{"formula": "Sr4Bi2Sb", "sg": "I-42d", "case": "neutral V_Bi, 28-atom cell, chemical potentials of the pure elements", "xc": "PET-MAD-S 1.6 (machine-learned potential)", "ΔEf [eV]": 0.58}